When cubic copper chromium telluride (CuCr2Te4) in No. 227 is calculated with r2SCAN+rVV10, the rms vibrational amplitude of copper along a single axis at T = 0 K is 0.047 Å, the rms vibrational amplitude of chromium along a single axis at T = 0 K is 0.044 Å and the rms vibrational amplitude of tellurium along a single axis at T = 0 K is 0.037 Å.